Simulation summary

Q: What does r2SCAN with HSE06 band edges give for O-site F in V₂O₅ in Cc (Wyckoff position 4a at (0.39, 0.24, 0.61), chemical potentials most favourable to the defect) (remark: further charges may be stable)?
A: The defect formation energy at the valence band maximum (q = 0) is 0.44 eV.

Task: estimate the r²SCAN result for Sr₂MgIr₃Sn₄ in P4̄m2.
Answer: universal anisotropy factor AU 0.17

Task: estimate the r2SCAN with spin–orbit coupling result for Mg₂Rh₅BeB₂ in P4/mbm (remark: The undoped crystal's own electrons and holes change the coefficient by 10 μV/K or more up to 10²¹ per cm³ at 300 K, up to 10²¹ at 600 K and up to 10²¹ at 900 K, and the second set's often at heavier doping and lower temperature too. Those values hang on the overlap, and on giving electrons and holes the same relaxation time. r2SCAN can close a real gap).
Answer: Seebeck coefficient at zero doping and T = 900 K 8 μV/K

Q: What does r2SCAN+rVV10 with HSE06 band edges give for P-3m1 Sb2Te(0001) on R3m GeTe(11-20) (remark: this method failed a lab check: a barrier's change between two metals on one substrate)?
A: The ΦBn is 0.27 eV and the ΦBp is 0.33 eV.

Task: estimate the r²SCAN result for the 197Au Mössbauer spectrum of Sc₂Pd₈Au in C2/m.
Answer: Au quadrupole splitting -0.46 mm/s, Vzz(Au) -3.78 ×10²¹ V/m² and Au quadrupolar asymmetry parameter ηQ 0.93

Task: estimate the r²SCAN result for Li₄ScOsO₆ in C2.
Answer: magnitude of the Os quadrupole coupling constant 36.6 MHz and max. NQR freq. (Os) 18.9 MHz

Task: estimate the GW (G0W0@r2SCAN) result for BaAg₂SnSe₄ in I222.
Answer: calculated bandgap energy 1.16 eV
In the lab, it shows a band gap of 1.42 eV (orthorhombic).

Q: What does r2SCAN with spin–orbit coupling give for NbNi₅Pt₆ in Cmmm?
A: The magnetic anisotropy constant K is 1.35 MJ/m³, the magnetic anisotropy ΔE is 0.28 meV per magnetic atom, the anisotropy field Ba is 10 T, the magnetic hardness parameter κ is 4.00 and the upper bound on (BH)_max is 21 kJ/m³.

Q: What does r2SCAN+U give for FrMn2F6 in Imma?
A: The magnetization is 0.70 T.

Task: estimate the r²SCAN result for amorphous cobalt-zirconium (86 at.% Co and 14 at.% Zr) (remark: a learned potential made the glass; the density missed its lab check).
Answer: mean coordination by solid-angle shells 12.495 and mean bond length by solid-angle shells 2.604 Å

Q: What does r2SCAN with spin–orbit coupling give for Zr₃Mn₂Ga in P4/mmm?
A: The magnetic anisotropy constant K is -0.021 MJ/m³ and the magnetic anisotropy ΔE is -0.0075 meV per magnetic atom.

Task: estimate the r2SCAN with HSE06 band edges result for K-site Ba in K₃P₆N₁₁ in P4₁32 (Wyckoff site 8c, atomic coordinates 0.75, 0.75, 0.75).
Answer: (+1/-1) level relative to the valence band maximum 3.90 eV, (+1/-1) level's depth below the conduction band minimum 1.50 eV, (-1/-3) level relative to the valence band maximum 5.18 eV and (-1/-3) level's depth below the conduction band minimum 0.21 eV

Q: What does r²SCAN give for SiO₂ in I4̄3m (T = 300 K)?
A: The lattice thermal conductivity at a grain size of 100 nm is 2.6 W/(m K) and the anharmonic linewidth/frequency (heat-capacity-weighted, %) is 3.0.

Q: What does r²SCAN give for BaMnPtO6 in P312?
A: The single-axis rms displacement u_rms (Ba, 298 K) is 0.098 angstrom, the single-axis rms displacement u_rms (Mn, 298 K) is 0.076 angstrom, the single-axis rms displacement u_rms (Pt, 298 K) is 0.071 angstrom and the single-axis rms displacement u_rms (O, 298 K) is 0.097 angstrom.

Task: estimate the r2SCAN+rVV10 result for NbP(001) on a triclinic HfZrO₄(001) [baddeleyite (001)] substrate (remark: this method failed a lab check: work of separation).
Answer: work of separation (WoS) 1.26 J m-2

Task: estimate the r²SCAN result for AcRuOsSi₂ in I4̄m2.
Answer: Vzz(Os) 19.7 ×10²¹ V/m², Os quadrupolar asymmetry parameter ηQ 0.00, magnitude of the Os quadrupole coupling constant 409 MHz and max. NQR freq. (Os) 204 MHz

Q: What does r²SCAN give for the 193Ir Mössbauer spectrum of LaIrPtAl2 in P4/nmm?
A: The Ir quadrupole splitting is 4.28 mm/s, the Vzz(Ir) is 27.7 ×10²¹ V/m² and the Ir quadrupolar asymmetry parameter ηQ is 0.00.

Q: What does r2SCAN+rVV10 give for a neutral vacant In site in In₇AlAs₈ in F4̄3m (Wyckoff 4a, (x, y, z) = (0, 0, 0), In-rich chemical potentials) (remark: ends as As on In's site beside a vacancy of As)?
A: The energy of formation is 3.15 eV.

Task: estimate the r2SCAN+rVV10 with HSE06 band edges result for Fd-3m Bi2Ir2O7(100) on I-43d Bi4Ge3O12(100) (remark: this method failed a lab check: a barrier's change between two metals on one substrate).
Answer: ΦBn 1.35 eV

Q: What does r²SCAN give for Ba₅Sn₂Bi in I4/mcm?
A: The ΔHf is -0.91 eV/atom.

Q: What does r2SCAN+rVV10 give for a bilayer with WTe₂ on top of MoₓW₁₋ₓTe₂ (x = 0.75)?
A: The interface dipole Δ is -0.048 eV.

Q: What does r²SCAN give for Pd₄Si in P4/nbm?
A: The spectral width of the hyperbolic regime is 0.00 eV.

Task: estimate the HSE06 with spin–orbit coupling result for Ba₂TeSe in Pmmn.
Answer: Sa (undoped, 900 K) -599 μV/K, undoped thermopower at 900 K with ∇T along b -263 μV/K and c-axis Seebeck coefficient αc (undoped, T = 900 K) -792 μV/K

Task: estimate the r2SCAN+rVV10 result for AuGaCl₅ in C2/c.
Answer: Vzz(Au) 11.6 ×10²¹ V/m², Au quadrupolar asymmetry parameter ηQ 0.92, magnitude of the Au quadrupole coupling constant 153 MHz and max. NQR freq. (Au) 86.7 MHz

Task: estimate the r²SCAN result for the 197Au Mössbauer spectrum of Cu₂Au₃Zn₃ in P6̄2m.
Answer: Au quadrupole splitting 2.09 mm/s, Vzz(Au) 18.7 ×10²¹ V/m² and Au quadrupolar asymmetry parameter ηQ 0.58

Task: estimate the r²SCAN result for Cs₄Ag₃F₁₀ in I4/mmm.
Answer: paramagnetic Curie–Weiss temperature 59 K

Task: estimate the r2SCAN with spin–orbit coupling result for holes in Sr2BiScO6 in P21/c.
Answer: (PF/τ)_max (300 K) 25 ×10¹⁰ W/(m K² s), (PF/τ)_max (600 K) 31 ×10¹⁰ W/(m K² s) and (PF/τ)_max (900 K) 34 ×10¹⁰ W/(m K² s)

Q: What does r2SCAN+rVV10 give for K₂CeBiTe₄ in P2/m?
A: The Bi–Te nearest-neighbor distance is 3.17 angstrom, the Ce–Te nearest-neighbor distance is 3.20 angstrom and the K–Te nearest-neighbor distance is 3.49 angstrom.

Task: estimate the r2SCAN with HSE06 band edges result for antisite Al on the Sc sublattice in La₂ScAlO₆ in P2₁/c (under the most favorable growth conditions for the defect).
Answer: defect formation energy at mid-gap 0.31 eV

Q: What does r2SCAN+rVV10 with HSE06 band edges give for the Bi₂O₂Te(101)/CdF₂(111) interface?
A: The electron barrier from CdF₂ into Bi₂O₂Te is -0.37 eV.

Q: What does r2SCAN+rVV10 with HSE06 band edges give for Cmcm Pd3S(001) on Fm-3m PbTe(110) (remark: this method failed a lab check: a barrier's change between two metals on one substrate)?
A: The ΦBn is 0.08 eV and the ΦBp is 0.12 eV.

Task: estimate the r²SCAN result for the 197Au Mössbauer spectrum of Nb₄Au₂CN in P3̄m1.
Answer: Au quadrupole splitting -3.86 mm/s, Vzz(Au) -36.4 ×10²¹ V/m² and Au quadrupolar asymmetry parameter ηQ 0.00